Calculated properties

LaIr2Zn2B (P4/mmm) by HSE => N(E) within ~0.4 eV of EF 0.231 states/eV per atom
FeN2 (Pnnm), (010) slab, 9.1 Å film by GGA-PBEsol => magnetic moment 0.26 μB/atom
FeNiAs (P-62m), substitutional Co impurity at the Ni site, 1 in 9 by MACE-MPA-0 (machine-learned potential) (remark: not the ground state) => substitutional energy -0.02 eV
SrSnF6 (Immm) by HSE => a 6.209 angstrom, cell parameter along the b axis 6.205 angstrom, c-axis lattice parameter 8.779 angstrom, ρ 3.145 g/cm3, average nearest-neighbour interatomic distance 2.028 angstrom, Sn–neighbour distance averaged over the 6 closest atoms 1.973 angstrom
Mo2CoNi (P4/mmm), neutral Mo vacancy, 32-atom cell, from the pure elements by GAM (remark: doubtful: it includes the strain energy of another functional's geometry) => formation energy 3.10 eV
AlB3P4 (R3m), neutral B vacancy (site 2 of 3), 32-atom cell, from the pure elements by r²SCAN => formation energy 3.67 eV
Co4Zn (I4/m), (110) slab, 3.9 Å film by r²SCAN+SOC => magnetic moment 1.48 μB/atom
YBiO2I2 (P4mm), neutral I vacancy (next to 1 Bi, 8 I, 4 O and 4 Y), 24-atom cell, from the pure elements by LDA => formation energy 4.34 eV
ZrGa2 (Cmmm), (010) slab, 12.8 Å film by GGA-PBEsol (remark: doubtful: the k-mesh, or the interpolation on it, may be too coarse) => N(E) within ~0.2 eV of EF 0.341 states/eV per atom
ScBiFe2O6 (R3) by SevenNet-l3i5 (machine-learned potential) => elastic tensor component C44 57.06 GPa, Hill-averaged Poisson ratio 0.314
Ta3Nb2Fe (Cmmm), (010) slab, 13.5 Å film by HSE => N(E) within ~0.2 eV of EF 0.973 states/eV per atom, spin polarization near EF -1.19 %, largest on-site spin moment 2.970 μB
Ca3Mg3In8 (C2/m), neutral interstitial O atom, 28-atom cell, from the pure elements by MACE-MPA-0 (machine-learned potential) => formation energy -4.76 eV
Ta3Nb3AsP5 (P1), substitutional W impurity at the Ta site (next to 4 As and 2 P), 1 in 12 by GGA-PBEsol => substitutional energy 0.97 eV
Pd3Au4Cu (C2/m), (010) surface, 10.0 Å film by r²SCAN => average nearest-neighbour interatomic distance 2.741 angstrom, film thickness (nucleus to nucleus) 8.138 angstrom, minimum distance between any two atoms 2.663 angstrom
TiNb2 (I4/mmm), Zr substituting for Ti, 1 in 9 by BEEF-vdW => substitutional energy 0.12 eV
ordered PdSe0.5S1.5 (P21), substitutional As impurity at the Se site, 1 in 4 by HSE12s => N(E) within ~0.4 eV of EF 0.116 states/eV per atom